First-principles data

Crystal, Symmetry, Method, Result
Nb36MnSi23, Pmm2, r2SCAN, modulus of elasticity in shear 121 GPa; Young's modulus 302 GPa
Ga4Sb2S9, P21/m, r2SCAN+rVV10, ΔE_f -0.59 eV/atom
(210) RbPaO3 surface, Pm-3m, r2SCAN, surface energy 1.12 J/m2
CsSb2F7, C2/c, r2SCAN+rVV10, modulus of elasticity in shear 12 GPa; Young's modulus 31 GPa